First-principles data

Li₂WO₄ [Fd3̄m], -2.4% biaxial strain in the (001) plane | PBEsol | density 5.910 g/cm³ | mean distance to the nearest neighbour 1.870 Å | shortest distance from O to its first shell of neighbours 1.793 Å | longest distance from O to its first shell of neighbours 1.793 Å | strain normal to the (001) plane 2.822 %